Calculated properties

LDA+U run on FeGaLa2O6 (R-3) (remark: not the ground state) finished: magnetization M = 0.50 Bohr magnetons per atom
hybrid DFT (HSE06) run on Eu4OSb2 (I4/mmm) finished: magnetization M = 4.00 Bohr magnetons per atom
DFT-PBEsol run on ordered MnAl0.75Ga0.25Ge (I4mm) finished: magnetization M = 0.55 Bohr magnetons per atom
TM run on PtNi2Ga (P4/mmm) finished: magnetization M = 0.21 Bohr magnetons per atom
DFT (r2SCAN) run on Fe2Pt2Ga (C2/m) finished: magnetization M = 1.29 Bohr magnetons per atom
PBEsol+SOC run on AuFe (P4/nmm) finished: magnetization M = 1.33 Bohr magnetons per atom
HSEsol run on ordered MgMnS1.5Te0.5 (Pm) finished: magnetization M = 0.00 Bohr magnetons per atom
DFT-PBEsol run on Mn2V (C2/m), in the VMo2 lattice (remark: doubtful) finished: magnetization M = 1.25 Bohr magnetons per atom
DFT-PBEsol run on Mg3Mn3Se4Te2 (P3m1), (0001) biaxial strain, ε = +3% (remark: not the ground state) finished: magnetization M = 1.25 Bohr magnetons per atom
LDA+U run on ordered Ni2Sn0.5Si0.5O4 (F-43m), P = 8 GPa finished: magnetization M = 0.57 Bohr magnetons per atom
mBEEF run on C4TiW3 (P-6m2) finished: magnetization M = 0.08 Bohr magnetons per atom
optB86b-vdW run on Fe3MnNi2Pt6 (C2/m) (remark: not the ground state) finished: magnetization M = 1.31 Bohr magnetons per atom